Computed values

ordered Ga₀.₅Al₁.₅O₃ [R3̄, no. 148] by GGA-PBEsol -> a-axis length 4.849 Å, c-axis lattice parameter 13.91 Å, density 4.338 g/cm3, average nearest-neighbor distance 1.866 Å
Ag13 Mg3 [P4mm, no. 99], -2% equibiaxial strain in (001) by GGA-PBEsol -> a-axis length 3.987 Å, c-axis lattice parameter 16.70 Å, density 9.227 g/cm3, average nearest-neighbor distance 2.820 Å, min. Mg–1NN distance 2.819 Å, longest Mg bond length in the first coordination shell 2.916 Å
ordered In₁.₅Ga₀.₅O₃ [R3, no. 146] by GGA-PBE -> a-axis length 5.441 Å, c-axis lattice parameter 14.41 Å, density 6.880 g/cm3, average nearest-neighbor distance 2.073 Å, min. O–1NN distance 1.994 Å, longest O bond length in the first coordination shell 2.305 Å
InLiO [P4/mmm], +0.8% biaxial strain in the (110) plane by DFT-LDA -> a-axis length 2.931 Å, c-axis lattice parameter 4.458 Å, density 5.975 g/cm3, average nearest-neighbor distance 2.113 Å, min. Li–1NN distance 2.055 Å, longest Li bond length in the first coordination shell 2.089 Å